Within SevenNet-0 (machine-learned potential), the (11-20) surface plane of rhombohedral Al3 Ga2 Sb5 (R3m) (t_film = 4.4 Å) is found to have a surface energy of 0.33 J/m².

When O3 Y2 (cubic, Ia-3) is measured, the mean surface energy is 1.66 J/m² (surface enthalpy). The (0001) surface plane of rhombohedral O3 Y2 (R-3c) (t_film = 7.6 Å) was studied in DFT-PBE, where its surface energy equals 1.34 J/m².

Within MACE-MPA-0 (machine-learned potential), the (010) surface of Co4HfZrSi4 (C2/m) (7.4 Å film) is found to have a surface energy of 2.37 J/m².

The (001) surface of SrSi2 (P4132) (6.6 Å film) was studied in PET-OMAD-S (machine-learned potential), where its surface energy equals 0.83 J/m².

The (10-10) surface plane of hexagonal N1 Zr1 (P63/mmc) (t_film = 11.0 Å) was studied in DFT-PBEsol, where its surface energy equals 2.41 J/m².

Within r2SCAN+SOC, the (10-10) surface plane of rhombohedral S1 Te2 Zr3 (R32) (t_film = 9.2 Å) (remark: doubtful: it includes the strain energy of another functional's geometry) is found to have a surface energy of 1.11 J/m².

The (11-20) surface plane of rhombohedral Al1 Cu2 In1 O4 (R-3m) (t_film = 7.7 Å) was studied in DFT-PBEsol, where its surface energy equals 0.88 J/m².

Within DFT-r2SCAN, the (110) surface plane of gamma-TiAl (t_film = 6.0 Å) (remark: doubtful: it includes the strain energy of another functional's geometry) is found to have a surface energy of 1.84 J/m².

The (100) surface plane of tetragonal BaFe2As2 (I4/mmm) (t_film = 11.7 Å) was studied in r2SCAN+rVV10 (remark: doubtful), where its surface energy equals 1.61 J/m².

Within DFT-PBE, the (001) surface plane of monoclinic O6 P2 Zn1 (C2/c) (t_film = 4.7 Å) is found to have a surface energy of 0.77 J/m².

Experimentally, Cd (phase not stated) has a mean surface energy of 0.67 J/m² (573 K). Within DFT-r2SCAN, the (0001) surface plane of hcp Cd (t_film = 15.9 Å) (remark: doubtful: it includes the strain energy of another functional's geometry) is found to have a surface energy of 0.24 J/m².

Within PET-MAD-S 1.6 (machine-learned potential), the (110) surface plane of tetragonal In2 N5 Sc3 (I4/mmm) (t_film = 4.6 Å) is found to have a surface energy of 1.13 J/m².

Within DFT-PBE, the (010) surface plane of monoclinic Hf1 O4 Ti1 (P21/m) (t_film = 7.3 Å) is found to have a surface energy of 0.48 J/m².

Within DFT-r2SCAN, the (100) surface plane of orthorhombic Mg1 O2 Zn1 (Cmmm) (t_film = 3.9 Å) is found to have a surface energy of 3.22 J/m².

The (110) surface of H4FeO2Cl2 (C2/m) (11.5 Å film) was studied in SevenNet-l3i5 (machine-learned potential), where its surface energy equals 0.13 J/m².

The (11-20) surface plane of rhombohedral Al1 B1 Sb2 (R3m) (t_film = 4.0 Å) was studied in DFT-r2SCAN, where its surface energy equals 0.45 J/m².